When KTaO3 (Pm-3m) (along: 1 0 0) is calculated with DFT-r2SCAN, the ideal tensile strength along ⟨100⟩ is 33.7 GPa and the elongation at peak tensile stress is 24 %.